Simulation summary

With r²SCAN, we obtain for HfTiZnN (space group P2/c, No. 13) ((2+2) SL) a N(E) within ~0.4 eV of E$_F$ of 0.443 states/eV per atom.